DFT results

Q: What does r²SCAN give for Ba2SrSi6O12N2 (P-3)?
A: The number of 5p electrons per barium atom in filled states is 5.9, the centre of gravity of the occupied Ba 5p states with respect to the top of the valence band is -10.35 eV, the number of 3p electrons per silicon atom in filled states is 1.0, the centre of gravity of the occupied Si 3p states with respect to the top of the valence band is -4.59 eV, the number of 2p electrons per oxygen atom in filled states is 5.2 and the centre of gravity of the occupied O 2p states with respect to the top of the valence band is -2.58 eV.

Q: What does r²SCAN give for Y3Mg2Pd2 (Cmmm)?
A: The shortest Pd–Pd distance is 2.74 angstrom, the closest Mg–Pd contact distance is 2.80 angstrom, the closest Y–Pd contact distance is 2.89 angstrom and the closest Y–Mg contact distance is 3.35 angstrom.

Task: estimate the r²SCAN result for Au$_6$Zn$_2$In (C2/m, monoclinic).
Answer: real part of the dielectric constant at a wavelength of 633 nm -24 and dielectric loss factor ε″ at 633 nm wavelength 12

Task: estimate the r2SCAN+rVV10 result for C$_4$H$_{14}$F$_5$InN$_2$ (Ibam, orthorhombic).
Answer: mean Bader charge on nitrogen atoms -1.16 e, mean Bader charge on hydrogen atoms 0.24 e, mean Bader charge on indium atoms 2.20 e, mean Bader charge on carbon atoms 0.16 e and mean Bader charge on fluorine atoms -0.79 e